DFT results

compound & symmetry & functional & N(E$_{F}$) [per eV per atom] \\
\hline
Y$_{3}$In$_{2}$Te$_{6}$ & C2/m, No. 12 & r2SCAN+rVV10 & 0.37 \\